Simulation summary

Formula	Symmetry	System	Method	Result	experiment
CsBr	P6<sub>3</sub>/mmc, No. 194	-	PBEsol	formation energy from the elements -1.87 eV atom⁻¹	CsBr (Pm-3m): formation enthalpy -394.6 kJ/mol (298 K)
In<sub>6</sub>GaTe<sub>6</sub>Se	R3m, No. 160	(0001) biaxial strain, ε<sub>∥</sub> = +2%, ε<sub>⊥</sub> = 0	PET-MAD-S 1.6 (machine-learned potential)	strain energy per atom 6.273 meV/atom; average in-plane normal stress (+ tensile, − compressive) 1.681 GPa	-
CoF<sub>2</sub>	P4<sub>2</sub>/mnm, No. 136	-	r2SCANh	total magnetic moment per atom 0.00 μ_B/atom	-
NiAs-type SnCu	P63/mmc	-	LDA	average DOS within approximately ±0.2 eV of the Fermi level 0.320 states/eV per atom; mean carrier speed at the Fermi energy 11.24 10⁵ m/s	-